crystal	symmetry	system	method	result	lab value
ordered Ge₁.₅Si₁.₅N₄	R3	(0001) in-plane biaxial strain of -1.5%	AM05	calculated E_g (direct) 3.373 eV	-
P₄Ta₂O₁₁	P1̄	-	GGA-PBEsol	calculated E_g (direct) 2.373 eV	-
sulfur	P3₂21	-	HSE06	calculated E_g (direct) 3.396 eV	-
α-boron	R3̄m	-	LDA	calculated E_g (direct) 1.849 eV	B (amorphous): smallest direct gap 1.38 eV (film, from spectral dependence of imaginary permittivity, optical constants)
ordered In₀.₁₂₅Al₀.₈₇₅P₀.₂₅As₀.₇₅	Pm	-	HSE06	calculated E_g (direct) 2.136 eV; directional harmonic mean hole mass ⟨1/m_h*⟩⁻¹ 0.270 m_0	-
Cu6SnMoS8	F-43m	+1.8% shear strain between [110] and [001]	HSE06	calculated E_g (direct) 1.815 eV; directional harmonic mean hole mass ⟨1/m_h*⟩⁻¹ 0.625 m_0; strain energy per atom 0.608 meV atom⁻¹; τ 0.537 GPa	-
ordered PbCdS₀.₅Se₁.₅	P3m1	-	HSE12	calculated E_g (direct) 2.384 eV	-
Sr₃Sc₃Ge₂NbO₁₄	P321	-	HSE06	calculated E_g (direct) 5.633 eV	-
rock-salt PbTe	Fm-3m	+3.6% shear strain between [110] and [001]	GGA-PBEsol	calculated E_g (direct) 0.618 eV	unstrained PbTe (rocksalt, Fm-3m): smallest direct gap 0.32 eV (300 K, direct)
Rb2CdGeSe4	I-4	+4.5% shear strain between [100] and [001]	HSE06	calculated E_g (direct) 2.482 eV; directional harmonic mean hole mass ⟨1/m_h*⟩⁻¹ 0.853 m_0; strain energy per atom 2.167 meV atom⁻¹; τ 0.464 GPa	-
MgCd₂Sn₂Se₅	R3̄m	-	HSE06	calculated E_g (direct) 0.736 eV	-
ordered Cd₀.₅Zn₀.₅O	Pmmm	under 8 GPa pressure	HSE06+D3	calculated E_g (direct) 1.697 eV	-